Computed values

amorphous InGaZnO4 (cooled at 3 K/ps), O atom (bonded to 1 Ga and 3 Zn; 3.37 Å from the defect) at an O vacancy (charge 0; the missing O was bonded to 1 In, 1 Ga and 2 Zn; nearest metals Ga at 1.7 Å, Zn at 1.7 Å, In at 2.6 Å, Zn at 2.8 Å and Ga at 3.7 Å) | r²SCAN (remark: such values missed their lab check; a learned potential made the glass; the sign means little, as η is near 1) | ¹⁷O quadrupole coupling constant (C_Q): -1.96 MHz | electric field gradient asymmetry parameter: 0.92